monoclinic HfO2 (P21/c), Sc on Hf's site next to Zr on Hf's site, charge 0, spin 1/2, about C1 symmetry, nucleus: O with 2 Hf at 2.14 to 2.23 Å and 1 Sc at 2.19 Å, with the most spin
functional: r2SCAN on HSE06 geometries
quadrupole coupling eQVzz/h of ¹⁷O: -11.7 MHz
net spin on the atom (in its Voronoi cell): 0.685 electrons

gaseous MnCp(CO)(OH2), name: aqua(carbonyl)(cyclopentadienyl)manganese
functional: r2SCAN-D4//ωB97X-D3(BJ)
remark: not checked against measurements; a ground state's spin is unsure
vertical ionization energy: 6.13 eV
adiabatic ionization energy: 5.88 eV
vertical electron affinity: 0.44 eV
adiabatic electron affinity (the anion is in loosely held pieces): 1.17 eV

a bilayer of BiTeBr (Te-Bi-Br from the bottom) on BiTeBr (Br-Bi-Te from the bottom) sliding from AcB CaB to AcB AbC stacking, sites lettered from the bottom, anions in capitals
functional: r2SCAN+rVV10
remark: this method missed its lab check
width of a shear domain wall (Frenkel-Kontorova model): 2.83 nm

wurtzite BeO (P63mc), F on O's site, net spin 1 μB at charge -2 and 0 μB at charge -3, in a metastable form at charge -3
functional: r²SCAN
remark: one charge is never the lowest (negative U)
mass-weighted displacement ΔQ between the charge states (-2/-3): 2.85 amu^½ Å
largest displacement of an atom between the charge states (-2/-3): 0.47 Å